Computed values

[DFT-r2SCAN] Ir2Ni2Cr in Immm, orthorhombic: Cr 3d PDOS per atom integrated over occupied states = 5.0, chromium 3d band centre (filled states only, Fermi level at zero) = -2.33 eV, Ni 3d PDOS per atom integrated over occupied states = 8.8, nickel 3d band centre (filled states only, Fermi level at zero) = -1.92 eV, Ir 5d PDOS per atom integrated over occupied states = 7.9, iridium 5d band centre (filled states only, Fermi level at zero) = -3.56 eV
[DFT-r2SCAN] Cr2SmB6 in Immm, orthorhombic: Sm 5d PDOS per atom integrated over occupied states = 2.1, samarium 5d band centre (filled states only, Fermi level at zero) = -3.77 eV, Cr 3d PDOS per atom integrated over occupied states = 5.1, chromium 3d band centre (filled states only, Fermi level at zero) = -2.90 eV, B 2p PDOS per atom integrated over occupied states = 2.5, boron 2p band centre (filled states only, Fermi level at zero) = -5.02 eV
[DFT-r2SCAN] Dy4Na5Si4O16F in I-4, tetragonal: Dy 5d PDOS per atom integrated over occupied states = 1.2, VBM-referenced center of mass of the occupied Dy 5d partial DOS = -2.74 eV, Si 3p PDOS per atom integrated over occupied states = 0.9, VBM-referenced center of mass of the occupied Si 3p partial DOS = -3.56 eV, O 2p PDOS per atom integrated over occupied states = 5.1, VBM-referenced center of mass of the occupied O 2p partial DOS = -1.95 eV
[r2SCAN+rVV10] Ca2Ge2Bi in Cmmm, orthorhombic: Bi 6p PDOS per atom integrated over occupied states = 3.9, bismuth 6p band centre (filled states only, Fermi level at zero) = -2.53 eV
[DFT-r2SCAN] Zr2Sc3 in C2/m, monoclinic: Sc 3d PDOS per atom integrated over occupied states = 1.8, scandium 3d band centre (filled states only, Fermi level at zero) = -0.93 eV, Zr 4d PDOS per atom integrated over occupied states = 3.2, zirconium 4d band centre (filled states only, Fermi level at zero) = -1.28 eV
[r2SCAN+rVV10] In2Ba3P4 in Pnnm, orthorhombic: Ba 5p PDOS per atom integrated over occupied states = 6.0, VBM-referenced center of mass of the occupied Ba 5p partial DOS = -13.03 eV, In 5s PDOS per atom integrated over occupied states = 1.1, VBM-referenced center of mass of the occupied In 5s partial DOS = -5.93 eV, In 5p PDOS per atom integrated over occupied states = 1.9, P 3p PDOS per atom integrated over occupied states = 4.4
[r2SCAN+rVV10] ZrIn2S3 in P21/m, monoclinic: In 5s PDOS per atom integrated over occupied states = 1.6, VBM-referenced center of mass of the occupied In 5s partial DOS = -3.81 eV, In 5p PDOS per atom integrated over occupied states = 1.2, Zr 4d PDOS per atom integrated over occupied states = 2.6, S 3p PDOS per atom integrated over occupied states = 4.6, VBM-referenced center of mass of the occupied S 3p partial DOS = -3.64 eV
[DFT-r2SCAN] Mg2BaN2 in P-3m1, trigonal: Ba 5p PDOS per atom integrated over occupied states = 5.9, VBM-referenced center of mass of the occupied Ba 5p partial DOS = -12.36 eV, N 2p PDOS per atom integrated over occupied states = 5.0, VBM-referenced center of mass of the occupied N 2p partial DOS = -1.20 eV
[DFT-r2SCAN] Pd4HfScSi2 in Amm2, orthorhombic: Si 3p PDOS per atom integrated over occupied states = 3.0, silicon 3p band centre (filled states only, Fermi level at zero) = -4.08 eV
[DFT-r2SCAN] Ta2ScYGe2 in P4mm, tetragonal: Y 4d PDOS per atom integrated over occupied states = 2.1, yttrium 4d band centre (filled states only, Fermi level at zero) = -2.15 eV, Sc 3d PDOS per atom integrated over occupied states = 1.8, scandium 3d band centre (filled states only, Fermi level at zero) = -1.62 eV, Ta 5d PDOS per atom integrated over occupied states = 4.1, tantalum 5d band centre (filled states only, Fermi level at zero) = -2.11 eV
[DFT-r2SCAN] Ni3CoGe2 in P-1, triclinic: Co 3d PDOS per atom integrated over occupied states = 7.9, cobalt 3d band centre (filled states only, Fermi level at zero) = -2.27 eV, Ni 3d PDOS per atom integrated over occupied states = 8.9, nickel 3d band centre (filled states only, Fermi level at zero) = -2.00 eV, Ge 4s PDOS per atom integrated over occupied states = 1.5, germanium 4s band centre (filled states only, Fermi level at zero) = -9.58 eV
[DFT-r2SCAN] MgZn2MoN4 in I-42m: Zn 3d PDOS per atom integrated over occupied states = 9.9, VBM-referenced center of mass of the occupied Zn 3d partial DOS = -5.52 eV, Mo 4d PDOS per atom integrated over occupied states = 3.8, VBM-referenced center of mass of the occupied Mo 4d partial DOS = -3.74 eV, N 2p PDOS per atom integrated over occupied states = 4.5, VBM-referenced center of mass of the occupied N 2p partial DOS = -2.55 eV
[r2SCAN+U+rVV10] VSn2CsBr8 in P-1, triclinic: Cs 5p PDOS per atom integrated over occupied states = 6.0, VBM-referenced center of mass of the occupied Cs 5p partial DOS = -7.28 eV, Sn 5s PDOS per atom integrated over occupied states = 1.9, VBM-referenced center of mass of the occupied Sn 5s partial DOS = -4.90 eV, Sn 5p PDOS per atom integrated over occupied states = 1.5, V 3d PDOS per atom integrated over occupied states = 3.5
[DFT-r2SCAN] GeO2 in I4/m: Ge 4s PDOS per atom integrated over occupied states = 0.6, VBM-referenced center of mass of the occupied Ge 4s partial DOS = -7.60 eV, Ge 4p PDOS per atom integrated over occupied states = 0.9, VBM-referenced center of mass of the occupied Ge 4p partial DOS = -4.40 eV, O 2p PDOS per atom integrated over occupied states = 5.0, VBM-referenced center of mass of the occupied O 2p partial DOS = -2.59 eV
[DFT-r2SCAN] AlBiO3 in R-3c, rhombohedral: Bi 6s PDOS per atom integrated over occupied states = 1.8, VBM-referenced center of mass of the occupied Bi 6s partial DOS = -8.45 eV, Bi 6p PDOS per atom integrated over occupied states = 1.2, VBM-referenced center of mass of the occupied Bi 6p partial DOS = -4.01 eV, Al 3p PDOS per atom integrated over occupied states = 0.7, VBM-referenced center of mass of the occupied Al 3p partial DOS = -4.85 eV
[DFT-r2SCAN] AlOs2Sc3 in P4/mmm, tetragonal: Sc 3d PDOS per atom integrated over occupied states = 1.9, scandium 3d band centre (filled states only, Fermi level at zero) = -1.91 eV, Os 5d PDOS per atom integrated over occupied states = 7.2, osmium 5d band centre (filled states only, Fermi level at zero) = -1.87 eV, Al 3p PDOS per atom integrated over occupied states = 2.5, aluminum 3p band centre (filled states only, Fermi level at zero) = -2.20 eV
[DFT-r2SCAN] GaNi5Fe2 in Fmmm, orthorhombic: Fe 3d PDOS per atom integrated over occupied states = 6.6, iron 3d band centre (filled states only, Fermi level at zero) = -3.33 eV, Ni 3d PDOS per atom integrated over occupied states = 8.8, nickel 3d band centre (filled states only, Fermi level at zero) = -2.22 eV, Ga 4s PDOS per atom integrated over occupied states = 1.3, gallium 4s band centre (filled states only, Fermi level at zero) = -7.85 eV
[DFT-r2SCAN] La2Ni4AuP3 in P-4m2: La 5d PDOS per atom integrated over occupied states = 2.3, lanthanum 5d band centre (filled states only, Fermi level at zero) = -3.21 eV, La 4f PDOS per atom integrated over occupied states = 0.2, lanthanum 4f band centre (filled states only, Fermi level at zero) = -2.16 eV, Ni 3d PDOS per atom integrated over occupied states = 8.9, nickel 3d band centre (filled states only, Fermi level at zero) = -1.91 eV
[r2SCAN+rVV10] LaCa2N in P4/nmm, tetragonal: La 5d PDOS per atom integrated over occupied states = 1.7, lanthanum 5d band centre (filled states only, Fermi level at zero) = -2.30 eV, La 4f PDOS per atom integrated over occupied states = 0.2, lanthanum 4f band centre (filled states only, Fermi level at zero) = -2.30 eV, N 2p PDOS per atom integrated over occupied states = 4.1, nitrogen 2p band centre (filled states only, Fermi level at zero) = -2.63 eV
[DFT-r2SCAN] BaZn2 in C2/c: Ba 5p PDOS per atom integrated over occupied states = 6.0, barium 5p band centre (filled states only, Fermi level at zero) = -14.00 eV, Zn 3d PDOS per atom integrated over occupied states = 10, zinc 3d band centre (filled states only, Fermi level at zero) = -7.28 eV
[DFT-r2SCAN] NaPbRhF6 in P42nm: F 2p PDOS per atom integrated over occupied states = 5.6, VBM-referenced center of mass of the occupied F 2p partial DOS = -4.30 eV
[r2SCAN+rVV10] ordered Mg0.5Cd0.5Te in Cm, monoclinic: Cd 4d PDOS per atom integrated over occupied states = 10, VBM-referenced center of mass of the occupied Cd 4d partial DOS = -8.00 eV, Te 5s PDOS per atom integrated over occupied states = 1.9, VBM-referenced center of mass of the occupied Te 5s partial DOS = -10.42 eV, Te 5p PDOS per atom integrated over occupied states = 5.2, VBM-referenced center of mass of the occupied Te 5p partial DOS = -1.69 eV
[DFT-r2SCAN] Ti11Ba2O24 in P1, triclinic: Ba 5p PDOS per atom integrated over occupied states = 5.9, VBM-referenced center of mass of the occupied Ba 5p partial DOS = -10.64 eV, Ti 3d PDOS per atom integrated over occupied states = 1.9, VBM-referenced center of mass of the occupied Ti 3d partial DOS = -3.05 eV, O 2p PDOS per atom integrated over occupied states = 4.9, VBM-referenced center of mass of the occupied O 2p partial DOS = -2.20 eV
[DFT-r2SCAN] PrAsSe in P4/nmm, tetragonal: Pr 5d PDOS per atom integrated over occupied states = 2.0, As 4s PDOS per atom integrated over occupied states = 1.7, arsenic 4s band centre (filled states only, Fermi level at zero) = -10.19 eV, As 4p PDOS per atom integrated over occupied states = 3.4, arsenic 4p band centre (filled states only, Fermi level at zero) = -2.34 eV, Se 4p PDOS per atom integrated over occupied states = 4.6
[DFT-r2SCAN] Ga4AuPd2 in C2/m, monoclinic: Pd 4d PDOS per atom integrated over occupied states = 9.2, palladium 4d band centre (filled states only, Fermi level at zero) = -3.73 eV, Au 5d PDOS per atom integrated over occupied states = 9.5, gold 5d band centre (filled states only, Fermi level at zero) = -5.15 eV, Ga 4s PDOS per atom integrated over occupied states = 1.2, gallium 4s band centre (filled states only, Fermi level at zero) = -6.43 eV
[r2SCAN+rVV10] C8H12CaN2O8 in P21/c: H 1s PDOS per atom integrated over occupied states = 0.5, VBM-referenced center of mass of the occupied H 1s partial DOS = -5.53 eV
[DFT-r2SCAN] Hf2Ti4Ge3N3 in C2/c: Ge 4p PDOS per atom integrated over occupied states = 2.9, germanium 4p band centre (filled states only, Fermi level at zero) = -3.68 eV, N 2p PDOS per atom integrated over occupied states = 4.1, nitrogen 2p band centre (filled states only, Fermi level at zero) = -5.82 eV
[r2SCAN+rVV10] AlTe in P-3m1, trigonal: Al 3p PDOS per atom integrated over occupied states = 1.9, Te 5s PDOS per atom integrated over occupied states = 1.7, VBM-referenced center of mass of the occupied Te 5s partial DOS = -11.65 eV, Te 5p PDOS per atom integrated over occupied states = 4.3, VBM-referenced center of mass of the occupied Te 5p partial DOS = -3.16 eV
[DFT-r2SCAN] BaSb2O6 in P-31m, trigonal: Ba 5p PDOS per atom integrated over occupied states = 6.0, VBM-referenced center of mass of the occupied Ba 5p partial DOS = -9.54 eV, Sb 5s PDOS per atom integrated over occupied states = 0.7, VBM-referenced center of mass of the occupied Sb 5s partial DOS = -7.18 eV, Sb 5p PDOS per atom integrated over occupied states = 1.1, VBM-referenced center of mass of the occupied Sb 5p partial DOS = -3.76 eV
[r2SCAN+rVV10] C3H5ClCu2N4S in C2/c, monoclinic: H 1s PDOS per atom integrated over occupied states = 0.7, VBM-referenced center of mass of the occupied H 1s partial DOS = -6.07 eV, S 3p PDOS per atom integrated over occupied states = 3.9, VBM-referenced center of mass of the occupied S 3p partial DOS = -4.86 eV, Cl 3p PDOS per atom integrated over occupied states = 5.6, VBM-referenced center of mass of the occupied Cl 3p partial DOS = -4.00 eV
[DFT-r2SCAN] Ga2Au8Cu in C2/m, monoclinic: Ga 4p PDOS per atom integrated over occupied states = 2.3, gallium 4p band centre (filled states only, Fermi level at zero) = -3.96 eV
[DFT-r2SCAN] ordered Mg0.5Zn0.5Ir2Ga in P4/mmm, tetragonal: Ir 5d PDOS per atom integrated over occupied states = 8.3, iridium 5d band centre (filled states only, Fermi level at zero) = -2.63 eV, Zn 3d PDOS per atom integrated over occupied states = 9.9, zinc 3d band centre (filled states only, Fermi level at zero) = -7.11 eV, Ga 4s PDOS per atom integrated over occupied states = 1.2, gallium 4s band centre (filled states only, Fermi level at zero) = -7.77 eV